[DFT (r2SCAN)] Sn3Pt2PdYLa2 (#38): interband part of Im ε(ω) at a photon energy of 3 eV = 13, interband part of Im ε(ω) at a photon energy of 5 eV = 8.7